First-principles data

1. W diffusion along the coincidence interface of Cu(111) with β-Si3N4(0001), lattices matched 9:1 by surface cells, in-plane rotation 0°, Si3N4 lattice strained to fit by -0.3% and -0.3%: r²SCAN (remark: this method missed its lab check; an idealized interface) migration energy of the W–vacancy pair on Cu sites along [-101] 1.48 eV, migration energy of the W–vacancy pair on Cu sites along [1-21] 1.48 eV